First-principles data

Cd2SnGeAs4 (I-42m), neutral Cd-on-Sn antisite, 32-atom cell, from the pure elements by HSE (remark: doubtful: it includes the strain energy of another functional's geometry) => formation energy E_f 1.09 eV
Au5Ag2Al (100) (Pbam), 5.6 Å slab by EAM (force field) => specific surface energy 1.20 J/m²
CoNi3Cu2, (0001)-oriented slab, thickness ≈ 12 Å, Ru substituted for the outermost Ni by HSE (remark: doubtful: the run may have ended in a false, metastable or unconverged electronic or spin state) => DOS within ~0.2 eV of EF 0.348 states/eV per atom, degree of spin polarisation around EF -35.55 %, maximum atom-resolved spin moment 2.234 Bohr magnetons
NbAuAl (11-20) (P-6m2), 6.6 Å slab by r2SCAN+D3(BJ)+SOC (remark: doubtful: the smearing may have much effect on the result) => work function Φ 4.70 eV
TaNi2Al3 (110) (P4/mmm), 4.0 Å slab by vdW-DF3-opt2 (remark: doubtful) => DOS within ~0.2 eV of EF 0.555 states/eV per atom
Cr3Al4 (100) (I4/mmm), 4.5 Å slab by GGA-PBEsol (remark: doubtful) => specific surface energy 2.32 J/m²
Mo2WPt6Cu3 (Cmmm) by GGA-PBEsol => E_f -0.30 eV per atom
HgGaTeI, Ga_Te[0] in a sheet, 36-atom supercell by HSE03 => computed largest energy gap near the Fermi level 1.113 eV, total spin magnetic moment of the cell 1 Bohr magnetons, maximum atom-resolved spin moment 0.147 Bohr magnetons